{"compound": "Ag at the fcc Rh Σ9 (114)[11̄0] symmetric tilt GB", "system": "one segregated atom for every 1.23 nm² of boundary", "method": "r²SCAN", "remark": "only its sign was checked against measurements; the host has moments that may be an artifact; the fracture surfaces are metastable", "change in ideal work of separation per segregant atom, Rice-Wang thermodynamic model, segregant at its most favourable site on either fracture surface (negative if embrittling) [eV]": -0.75, "work of separation with solute minus that without, per area (solute at the most stable site of either fracture surface) [J/m^2]": -0.10}
{"compound": "Ta dopant at the coincidence-site-lattice interface between Rh(111) and two stacked graphene sheets", "system": "1 solute per 0.81 nm², 13:16 surface-cell coincidence, twist 13.9°, graphene strain -1.6% and -1.6%", "method": "r2SCAN+rVV10", "remark": "the same calculation in r2SCAN missed its lab check; an idealized interface, with no sites tried inside the graphene; the host has moments that may be an artifact", "Rice-Wang ΔW_sep per solute, solute retained on the cleaved Rh surface (< 0 embrittling) [eV]": 0.05, "ΔW_sep (solute on the Rh fracture surface) [J/m^2]": 0.01}
{"compound": "Cl substituting for Si at the metastable form of the coincidence interface of Si-terminated NiSi2(111) with N-terminated TiN(111)", "system": "solute coverage 1 atom per 0.88 nm², 7:12 coincidence cell, 10.9° rotation, TiN strained -2.8% and -2.8%", "method": "GGA-PBEsol", "remark": "the same calculation in r2SCAN missed its lab check; an idealized interface, with no sites tried inside the TiN; the clean interface may be only metastable; the conductor would break within itself first; the fracture surfaces are metastable", "ΔW_sep per solute atom (Rice-Wang), solute on the NiSi₂ fracture surface, negative for embrittlement [eV]": -2.86}
{"compound": "Si at the [1̄11] Σ13 (431) symmetric tilt grain boundary in fcc Cu", "system": "one segregated atom for every 0.98 nm² of boundary", "method": "r²SCAN", "remark": "only its sign was checked against measurements", "effect of solute on work of separation, per solute atom, Rice-Wang (positive = cohesion-enhancing, negative = embrittling), without solute rearrangement to other surface sites [eV]": -0.11, "change in ideal work of separation per area, solute remaining where cleavage leaves it [J/m^2]": -0.02}
{"compound": "Y-doped Σ3 (111)[11̄0] symmetric tilt grain boundary in bcc Mo", "system": "one segregated atom for every 0.69 nm² of boundary", "method": "GGA-PBEsol", "remark": "only its sign in r2SCAN was checked against measurements", "effect of solute on work of separation, per solute atom, Rice-Wang (positive = cohesion-enhancing, negative = embrittling), without solute rearrangement to other surface sites [eV]": -0.26}
{"compound": "N in an interstitial site of the (114) symmetric tilt grain boundary about [11̄0] in C11b WSi₂", "system": "one segregated atom for every 0.82 nm² of boundary", "method": "GGA-PBEsol", "remark": "not checked against measurements", "effect of solute on work of separation, per solute atom, Rice-Wang (positive = cohesion-enhancing, negative = embrittling), without solute rearrangement to other surface sites [eV]": -1.64}
{"compound": "F dopant at the coincidence-site-lattice interface between Ru(0001) and two stacked graphene sheets", "system": "1 solute per 0.82 nm², 13:16 surface-cell coincidence, twist 13.9°, graphene strain -1% and -1%", "method": "r2SCAN+rVV10", "remark": "the same calculation in r2SCAN missed its lab check; an idealized interface, with no sites tried inside the graphene", "Rice-Wang ΔW_sep per solute, solute retained on the cleaved Ru surface (< 0 embrittling) [eV]": -1.75, "ΔW_sep (solute on the Ru fracture surface) [J/m^2]": -0.34}
{"compound": "Sb substituting for Si at the coincidence interface of Si-terminated NiSi2(111) with Si-terminated 3C-SiC(111)", "system": "one solute atom per 1.13 nm², matched at 9:13 surface cells, rotated by 13.9°, SiC strained by 2.9% and 2.9%", "method": "GGA-PBEsol", "remark": "the same calculation in r2SCAN missed its lab check; an idealized interface, with no sites tried inside the SiC; the conductor would break within itself first", "ΔW_sep per solute atom (Rice-Wang), solute on the NiSi₂ fracture surface, negative for embrittlement [eV]": -1.41}
{"compound": "Mo at the coincidence-site interface formed by Ru(0001) and WC-structure TaN(0001) with N termination", "system": "solute coverage 1 atom per 1.01 nm², 16:13 coincidence cell, 13.9° rotation, TaN strained 2.2% and 2.2%", "method": "r²SCAN", "remark": "this method missed its lab check; an idealized interface, with no sites tried inside the TaN; the fracture surfaces are metastable", "ΔW_sep per solute atom (Rice-Wang), solute on the TaN fracture surface, negative for embrittlement [eV]": 0.27, "change in work of separation per unit area, solute on the TaN fracture surface [J/m^2]": 0.04}
{"compound": "Ge substituting for Al at the Σ5 (310)[001] symmetric tilt grain boundary in θ-CuAl2", "system": "one solute atom per 0.91 nm²", "method": "RPBE", "remark": "not checked against measurements", "change in ideal work of separation per segregant atom, Rice-Wang thermodynamic model, segregant at its most favourable site on either fracture surface (negative if embrittling) [eV]": -0.53}
{"compound": "interfacial Cr in the Mo(110)/Ta-TaN(0001) coincidence interface (Ta-terminated TaN, WC structure type)", "system": "solute coverage 1 atom per 1.05 nm², 15:14 coincidence cell, 0.4° rotation, TaN strained 1.4% and -0.7%", "method": "GGA-PBEsol", "remark": "the same calculation in r2SCAN missed its lab check; an idealized interface, with no sites tried inside the TaN", "ΔW_sep per solute atom (Rice-Wang), solute on the TaN fracture surface, negative for embrittlement [eV]": 0.84}
{"compound": "interstitial O at the coincidence interface of IrAl(110) with O-terminated α-quartz SiO2(0001)", "system": "solute coverage 1 atom per 1.27 nm², 10:6 coincidence cell, 0° rotation, SiO₂ strained 1.4% and -0.6%", "method": "r²SCAN", "remark": "this method missed its lab check; an idealized interface, with no sites tried inside the SiO2; the partner has distorted; may depend strongly on the coverage; the host has moments that may be an artifact; the conductor would break within itself first; the fracture surfaces are metastable; the bare oxygen-rich face may have a lower form", "ΔW_sep per solute atom (Rice-Wang), solute on the IrAl fracture surface, negative for embrittlement [eV]": -1.84, "change in work of separation per unit area, solute on the IrAl fracture surface [J/m^2]": -0.23}
{"compound": "Si solute atom at the [11̄0]-axis Σ11 symmetric tilt CSL boundary on the (332) plane of fcc Al", "system": "one segregated atom for every 1.12 nm² of boundary", "method": "GGA-PBEsol", "remark": "only its sign in r2SCAN was checked against measurements", "change in ideal work of separation per segregant atom, Rice-Wang thermodynamic model, segregant at its most favourable site on either fracture surface (negative if embrittling) [eV]": -0.05}
{"compound": "Ti-for-Mo substitution at the commensurate tetragonal MoSi₂(110)/β-Si₃N₄(0001) interface", "system": "solute coverage 1 atom per 0.53 nm², 3:1 coincidence cell, 29.9° rotation, Si₃N₄ strained 3.1% and 2.8%", "method": "GGA-PBEsol", "remark": "the same calculation in r2SCAN missed its lab check; an idealized interface, with no sites tried inside the Si3N4; the fracture surfaces are metastable", "ΔW_sep per solute atom (Rice-Wang), solute on the MoSi₂ fracture surface, negative for embrittlement [eV]": -0.49}
{"compound": "Mn substituting for Ni at the Σ9 (221)[1-10] symmetric tilt grain boundary in CsCl-type NiAl", "system": "one solute atom per 0.74 nm²", "method": "r²SCAN", "remark": "not checked against measurements; the cut leaves faces that lie above the crystal's plain ones", "change in ideal work of separation per segregant atom, Rice-Wang thermodynamic model, segregant at its most favourable site on either fracture surface (negative if embrittling) [eV]": -0.59, "work of separation with solute minus that without, per area (solute at the most stable site of either fracture surface) [J/m^2]": -0.13, "free-surface segregation energy ΔE_seg^FS in NiAl, relative to the solute on a substitutional bulk site, for the most stable site on either fracture surface (negative = segregation favored) [eV]": -1.16}
{"compound": "B_Si at the Σ3 (111)[11̄0] STGB in fluorite-structured NiSi₂", "system": "one segregated atom for every 0.88 nm² of boundary", "method": "GGA-PBEsol", "remark": "not checked against measurements", "change in ideal work of separation per segregant atom, Rice-Wang thermodynamic model, segregant at its most favourable site on either fracture surface (negative if embrittling) [eV]": -0.35}
{"compound": "solute S atom at the coincidence boundary between the (0001) faces of Ru and Ti", "system": "interfacial solute density of one atom per 1.01 nm², 16:13 surface cells in coincidence at 13.9°, titanium layer strained by 2.2% and 2.2%", "method": "GGA-PBEsol", "remark": "the same calculation in r2SCAN missed its lab check; an idealized interface, with no sites tried inside the Ti; the conductor would break within itself first", "Rice-Wang ΔW_sep per solute, solute retained on the cleaved Ru surface (< 0 embrittling) [eV]": -1.50}
{"compound": "Cu substituting for Ti at the Σ5 (310)[001] symmetric tilt grain boundary in rock-salt TiN", "system": "one solute atom per 0.57 nm²", "method": "r²SCAN", "remark": "not checked against measurements", "change in ideal work of separation per segregant atom, Rice-Wang thermodynamic model, segregant at its most favourable site on either fracture surface (negative if embrittling) [eV]": -0.33, "work of separation with solute minus that without, per area (solute at the most stable site of either fracture surface) [J/m^2]": -0.09, "free-surface segregation energy ΔE_seg^FS in TiN, relative to the solute on a substitutional bulk site, for the most stable site on either fracture surface (negative = segregation favored) [eV]": -1.25}
{"compound": "molybdenum at the coincidence-lattice interface of rhodium (111) with the nitrogen-terminated (111) face of TiN", "system": "solute coverage 1 atom per 1.00 nm², 16:13 coincidence cell, 13.9° rotation, TiN strained -0.4% and -0.4%", "method": "RPBE", "remark": "the same calculation in r2SCAN missed its lab check; an idealized interface, with no sites tried inside the TiN", "Rice-Wang ΔW_sep per solute, solute retained on the cleaved Rh surface (< 0 embrittling) [eV]": 0.19}
{"compound": "N at the coincidence interface of Rh(111) with bcc Ta(110)", "system": "one solute atom per 0.75 nm², matched at 6:5 surface cells, rotated by 19.5°, Ta strained by -0.4% and -2.4%", "method": "RPBE", "remark": "the same calculation in r2SCAN missed its lab check; an idealized interface, with no sites tried inside the Ta; the conductor would break within itself first", "Rice-Wang ΔW_sep per solute, solute retained on the cleaved Ta surface (< 0 embrittling) [eV]": -1.04}
{"compound": "molybdenum at the coincidence-lattice interface of iridium (111) with the nitrogen-terminated (111) face of TiN", "system": "solute coverage 1 atom per 1.02 nm², 16:13 coincidence cell, 13.9° rotation, TiN strained 0.8% and 0.8%", "method": "r²SCAN", "remark": "this method missed its lab check; an idealized interface, with no sites tried inside the TiN", "ΔW_sep per solute atom (Rice-Wang), solute on the TiN fracture surface, negative for embrittlement [eV]": 1.49, "change in work of separation per unit area, solute on the TiN fracture surface [J/m^2]": 0.23}
{"compound": "H-doped Au Σ5 (210)[001] symmetric tilt grain boundary (fcc)", "system": "one segregated atom for every 0.76 nm² of boundary", "method": "RPBE", "remark": "only its sign in r2SCAN was checked against measurements", "change in ideal work of separation per segregant atom, Rice-Wang thermodynamic model, segregant at its most favourable site on either fracture surface (negative if embrittling) [eV]": -0.47}
{"compound": "Ge solute atom at the [11̄0]-axis Σ11 symmetric tilt CSL boundary on the (113) plane of fcc Ir", "system": "one segregated atom for every 0.86 nm² of boundary", "method": "RPBE", "remark": "only its sign in r2SCAN was checked against measurements", "change in ideal work of separation per segregant atom, Rice-Wang thermodynamic model, segregant at its most favourable site on either fracture surface (negative if embrittling) [eV]": -1.96}
{"compound": "Cr substituting for Al at the Σ3 (111)[1-10] symmetric tilt grain boundary in CsCl-type RuAl", "system": "one solute atom per 0.62 nm²", "method": "GGA-PBEsol", "remark": "not checked against measurements; the fracture surfaces are metastable", "change in ideal work of separation per segregant atom, Rice-Wang thermodynamic model, segregant at its most favourable site on either fracture surface (negative if embrittling) [eV]": -0.91}